{"formula": "intermetallic La2PtAg", "sg": "P4/mmm", "case": "on the lattice of Y2PtAg", "xc": "TM", "density of states within about 0.2 eV of the Fermi level [states/eV per atom]": 0.941, "mean Fermi velocity [10⁵ m/s]": 4.387}
{"formula": "Mg2AsN3", "sg": "Cmc21", "xc": "HSE06", "calculated smallest direct gap [eV]": 4.232}
{"formula": "PtNiGe", "sg": "P4/nmm", "xc": "SevenNet-0 (machine-learned potential)", "formation energy [eV/atom]": -0.4}
{"formula": "intermetallic HfIn2Sn", "sg": "I-4m2", "xc": "HISS", "elastic Debye temperature [K]": 228.8}
{"formula": "Cd2MnI5Cl", "sg": "Cm", "case": "+1.5% uniaxial strain along [100]", "xc": "MVS", "largest spin moment on one atom [μB]": 4.511}
{"formula": "intermetallic Au3Zn", "sg": "I4/mmm", "xc": "vdW-DF-C09", "density of states within about 0.2 eV of the Fermi level [states/eV per atom]": 0.289, "mean Fermi velocity [10⁵ m/s]": 12.06}
{"formula": "ordered CdS0.5Te0.5", "sg": "Pmn21", "case": "at 1.5 GPa", "xc": "r2SCAN", "volume [Å³/atom]": 29}
{"formula": "intermetallic TaMo3", "sg": "P4/nmm", "xc": "HSE06", "calculated band gap [eV]": 0.0}